Calculated properties

At the PET-MAD-S 1.6 (machine-learned potential) level, the (0 0 1) facet of frohbergite (iron ditelluride) (9.7 Å thin film) shows a surface energy of 1.1 J/m2.
According to DFT (PBEsol), the (11-20) surface of CoCu (P-6m2) (4.9 Å film) has a surface energy of 2.3 J/m2.
At the DFT (PBEsol) level, the TaWO<sub>4</sub>(1 0 0) surface (#65) (14.0 Å thin film) shows a surface energy of 1.5 J/m2.
According to optB88-vdW, the hexagonal PtSn(10-10) surface (3.6 Å thin film) (remark: doubtful: it includes the strain energy of another functional's geometry) has a surface energy of 1.2 J/m2.
At the DFT (PBEsol) level, the (0001) surface of 4H-Ag (P63/mmc) (16.4 Å film) shows a surface energy of 1.0 J/m2. In experiments on Ag (Fm-3m), the mean surface energy is 1.13 J/m² (solid-vapor).
According to PET-OMat-S (machine-learned potential), the (110) surface of Na4H3F (P4/mmm) (4.7 Å film) has a surface energy of 0.2 J/m2.
According to PET-MAD-S 1.6 (machine-learned potential), the iron(III) sulfide(0001) surface (#167) (6.9 Å thin film) has a surface energy of 1.5 J/m2.
According to MACE-MPA-0 (machine-learned potential), the IrCu(1 1 0) surface (#123) (7.5 Å thin film) has a surface energy of 1.9 J/m2.
At the DFT (PBEsol) level, the (11-20) surface of MgCdSSe (P3m1) (6.3 Å film) shows a surface energy of 0.5 J/m2.
At the PET-MAD-S 1.6+D3(BJ) (machine-learned potential) level, the ordered CdS<sub>0.5</sub>Se<sub>0.5</sub>(11-20) surface (#156) (8.6 Å thin film) shows a surface energy of 0.5 J/m2.
According to DFT (PBE), the zirconium germanate(1 0 0) surface (#119) (5.8 Å thin film) has a surface energy of 0.7 J/m2.
According to DFT (PBE), the hafnium monosilicide(11-20) surface (#194) (13.1 Å thin film) has a surface energy of 1.7 J/m2.
According to DFT (r2SCAN), the (10-10) surface of w-BN (P63mc) (6.6 Å film) has a surface energy of -0.5 J/m2.
At the DFT (r2SCAN) level, the In<sub>3</sub>AlGa<sub>2</sub>P<sub>3</sub>As<sub>3</sub>(10-10) surface (#157) (12.3 Å thin film) (remark: doubtful: it includes the strain energy of another functional's geometry) shows a surface energy of 0.5 J/m2.
According to LAK, the wolframite-type nickel tungstate(0 0 1) surface (9.9 Å thin film) (remark: doubtful: it includes the strain energy of another functional's geometry) has a surface energy of 1.3 J/m2.
According to DFT (PBE), the AlBAsSb(11-20) surface (#160) (5.8 Å thin film) has a surface energy of 0.8 J/m2.
At the SevenNet-l3i5 (machine-learned potential) level, the ordered TaAs<sub>0.5</sub>P<sub>0.5</sub>(0 1 0) surface (#44) (5.1 Å thin film) shows a surface energy of 2.1 J/m2.
According to DFT (PBEsol), the (100) surface of WMoSi4 (Cmmm) (9.1 Å film) (remark: doubtful: it includes the strain energy of another functional's geometry) has a surface energy of 2.5 J/m2.
According to PET-OMAD-S (machine-learned potential), the ordered In<sub>0.25</sub>Al<sub>0.75</sub>N(11-20) surface (#156) (6.4 Å thin film) has a surface energy of 1.8 J/m2.
According to DFT (PBE), the TiTaC(11-20) surface (#160) (7.7 Å thin film) (remark: doubtful: it includes the strain energy of another functional's geometry) has a surface energy of 3.4 J/m2.
At the DFT-LDA level, the L10 MgIn(1 1 0) surface (13.7 Å thin film) (remark: doubtful: it includes the strain energy of another functional's geometry) shows a surface energy of 0.7 J/m2.
According to DFT-LDA, the orthorhombic iron tetraboride(0 1 0) surface (7.9 Å thin film) (remark: doubtful) has a surface energy of 4.2 J/m2.
According to DFT (PBE), the MgAg<sub>3</sub>(1 0 0) surface (#139) (10.2 Å thin film) (remark: doubtful: it includes the strain energy of another functional's geometry) has a surface energy of 0.9 J/m2.
According to DFT (r2SCAN), the beta-gallium oxide(0 0 1) surface (16.8 Å thin film) (remark: doubtful: it includes the strain energy of another functional's geometry) has a surface energy of 1.4 J/m2.